According to PBE, the (11-20) face of wurtzite silver monobromide (17.4 Å film) (remark: doubtful: it includes the strain energy of another functional's geometry) has an E<sub>surf</sub> of 0.1 J m-2.

According to PBE, a neutral Cl vacancy (V<sub>Cl</sub>) (site 1 of 3) in KNa<sub>4</sub>Cl<sub>5</sub> [C2/m, monoclinic] (30-atom cell) (remark: doubtful: it relaxed to a cell whose proportions differ from the given one's by over 8%) has a net magnetic moment of the simulation cell (spin only) of 0.924 Bohr magnetons and a max. atomic spin moment m<sub>s</sub> of 0.017 Bohr magnetons.

At the PBEsol level, Cl on the O site (Cl<sub>O</sub>) in Y<sub>4</sub>ZnP<sub>4</sub>O [P-43m, cubic] (1 in 4) shows an a of 5.884 Å, an average distance from the dopant site to its 4 nearest neighbors of 2.506 Å and a ΔV/V (per-atom volumes) of 2.047 %.

According to MACE-MPA-0 (machine-learned potential), NaLiTaNbO<sub>6</sub> [R3, rhombohedral] has an elastic Debye temperature θ<sub>D</sub> of 460.5 K.

According to PBE, the (0001) face of hexagonal close-packed lutecium (8.0 Å film) (remark: doubtful: it includes the strain energy of another functional's geometry) has an E<sub>surf</sub> of 1.3 J m-2.

According to PBE, TiSiC<sub>2</sub> [P6<sub>3</sub>mc, hexagonal] has a theoretical lowest direct band-gap energy E<sub>dir</sub> of 1.030 eV.

At the LDA level, the (11-20) surface of HfZrN2 [P-6m2] (6.2 Å film) shows an electronic DOS in a window of about ±0.2 eV centered on the Fermi energy of 0.598 states/eV per atom.

According to MACE-MPA-0 (machine-learned potential), Pb on the Ga site (Pb<sub>Ga</sub>) in a sheet of InGaTe<sub>2</sub> (1 in 9) has a substitution energy E<sub>sub</sub> of 0.8 eV.

At the rSCAN level, a neutral lattice vacancy (V<sub>Si</sub>) (site 1 of 3) in open-framework elemental silicon (Si24) [Cmcm, orthorhombic] (36-atom cell, from the pure elements) (remark: doubtful: it includes the strain energy of another functional's geometry) shows an energy of formation of 3.8 eV.

According to PBE+D3(BJ), BiSb<sub>3</sub>Te<sub>6</sub> [Cm, monoclinic] has a volume of 32 Å3/atom.

At the HSE06@PBE level, the (010) face of GeSi<sub>7</sub> [Cmm2, orthorhombic] (9.5 Å film, hydrogen-capped) shows an electron affinity of 3.6 eV.

According to PBE+D3, the (0001) face of SnGe [R-3m, rhombohedral] (21.2 Å film, hydrogen-capped) (remark: doubtful: it includes the strain energy of another functional's geometry) has a surface energy referenced to the bulk and molecular H<sub>2</sub> of 0.536 J m-2.

According to PBEsol+D3(BJ), Cu2Al3 [P-3m1] has a theoretical energy gap of 0.0 eV.

At the PBE level, CdZnAl<sub>2</sub>Ga<sub>2</sub>O<sub>8</sub> [C2/m, monoclinic] shows a ρ of 5.453 g/cm3, a ⟨d<sub>NN</sub>⟩ of 1.901 Å, an a of 10.26 Å, a lattice parameter b of 6.078 Å, a unit-cell parameter c of 5.905 Å and a ∠(a, c) of the conventional cell of 124.3 deg.

According to optB86b-vdW, S on the As site (S<sub>As</sub>) in ScAlAs<sub>2</sub> [R-3m, rhombohedral] (7.14% S) has an electronic DOS in a window of about ±0.4 eV centered on the Fermi energy of 0.250 states/eV per atom.

At the PBE level, Cs2Se3 [Cmc21] shows a harmonic mean of the directional hole effective masses of 2.605 m₀.

According to PBE+D3(BJ), a sheet of VAsBr [P3m1] (2 layers) has a ⟨d<sub>NN</sub>⟩ of 2.514 Å, a z<sub>max</sub> − z<sub>min</sub> of the atomic positions of 9.454 Å and an average spacing between neighboring layers of 6.152 Å.

According to MACE-MPA-0 (machine-learned potential), a neutral Cr vacancy in CrFeCoSi [F-43m] (32-atom cell, from the pure elements) has an energy of formation of 0.4 eV.

At the r2SCAN level, Hf<sub>5</sub>TiN<sub>6</sub> [P-3m1, trigonal] shows an electronic DOS in a window of about ±0.4 eV centered on the Fermi energy of 0.308 states/eV per atom, a modulus of rigidity (Hill average) of 172.1 GPa, a modulus of elasticity (Hill average) of 427.9 GPa, an elastic stiffness coefficient c<sub>11</sub> of 492.6 GPa, an elastic stiffness coefficient c<sub>12</sub> of 150.6 GPa and an elastic stiffness coefficient c<sub>13</sub> of 189.7 GPa.

According to LDA, a sheet of HfSnS2Se2 [Pm] (2 layers) (remark: doubtful) has a WF of 6.1 eV.

According to PBE, a (100) slab of MgZn (about 8 Å thick ({11-20} on the underlying hexagonal axes), with Al for the outermost Mg) has a theoretical energy gap of 0.0 eV.

According to HSE06@PBE, SnSSe [P2<sub>1</sub>/m, monoclinic] has a theoretical lowest direct band-gap energy E<sub>dir</sub> of 1.675 eV.

Experiment gives CdF2 (fluorite, Fm-3m) an electron affinity of 4 eV (single crystal, photoemission yield). At the PBEsol level, the (111) face of cubic cadmium difluoride (12.7 Å film) shows an electron affinity of 5.4 eV.

At the PBEsol+D3(BJ) level, the (100) surface of Ga3PAs2 [Pmn21] (7.9 Å film) shows a theoretical lowest direct band-gap energy E<sub>dir</sub> of 1.280 eV.